Calculated properties

| crystal | symmetry | system | theory | remark | result | measured |
|---|---|---|---|---|---|---|
| 1T-platinum diselenide | - | (0001) plane strained biaxially by +2.4%, remaining dimensions unchanged | LDA | - | electronic density of states near the Fermi level (within about 0.2 eV) 0.263 states/eV per atom | - |
| orthorhombic manganese sulfide | Cmc2_1, orthorhombic | [100] axis strained by +1.5%, remaining dimensions unchanged | PET-OMat-S+D3(BJ) (machine-learned potential) | doubtful | energy difference ΔE with respect to the unstrained lattice 1.064 meV atom⁻¹; σ (uniaxial, tension positive) 1.057 GPa | - |
| BaAg2Pb | R-3m | -3% uniaxial strain along [0001], other dimensions held | GGA-PBE | doubtful | energy difference ΔE with respect to the unstrained lattice 3.415 meV atom⁻¹ | - |
| tetragonal Al7CuRu8 | I4/mmm, tetragonal | +1.5% equibiaxial strain in (001) | r²SCAN | - | electronic density of states near the Fermi level (within about 0.4 eV) 0.812 states/eV per atom; energy difference ΔE with respect to the unstrained lattice 6.239 meV atom⁻¹; mean in-plane stress σ∥ (positive = tensile) 4.936 GPa | - |
| GeSb2Se4 | I-4m2 | at 1 GPa | r²SCAN | - | volume strain εV -1.684 % | - |
| zincblende zinc oxide | - | +1% equibiaxial strain in (111) | GW (G0W0@PBE) | - | calculated bandgap 1.6 eV | unstrained ZnO (zinc blende, F-43m): band gap = 3.27 eV |
| trigonal ordered Ga0.625Al0.375Se | P3m1, trigonal | (0001) plane strained biaxially by +3%, remaining dimensions unchanged | PBE+D3 | - | conduction-band effective mass 0.12 m0 | - |
| orthorhombic SnGe2N4 | Imma, orthorhombic | -0.75% equibiaxial strain in (001) | LDA | - | conduction-band effective mass 0.13 m0 | - |
| hexagonal cadmium telluride | P6_3mc, hexagonal | - | r²SCAN | - | calculated bandgap 1.2 eV | CdTe (hexagonal, P63mc): optical gap = 1.41 eV (SILAR-grown polycrystalline film, 272 nm thick, grain size about 22 nm) |
| hexagonal Ni12Hf2P7 | P-6, hexagonal | - | GGA-PBE | - | largest local magnetic moment (spin contribution) 0.000 μ_B | - |
| tetragonal Pd2Fe3 | P4/mmm, tetragonal | - | SevenNet-l3i5 (machine-learned potential) | - | compression modulus 197 GPa | - |
| Al2S2Se | P-3m1 | - | PBE+D3(BJ) | - | conduction-band effective mass 0.24 m0 | - |
| trigonal CuSbCl2I2 | P3m1, trigonal | - | PBE+D3(BJ) | - | average volume per atom 28 Å3/atom | - |
| WMo3S8 | Pmm2 | -2% biaxial strain in the (010) plane | GGA-PBE | - | calculated Eg (direct) 1.309 eV | - |
| zinc-blende SiGe | F-43m | +1.12% shear strain between [110] and [001] | r²SCAN | - | energy difference ΔE with respect to the unstrained lattice 0.627 meV atom⁻¹; τ_shear 0.850 GPa | - |
| rhombohedral NiCoLuO4 | R3m, rhombohedral | - | PET-OMat-S (machine-learned potential) | - | compression modulus 140 GPa | - |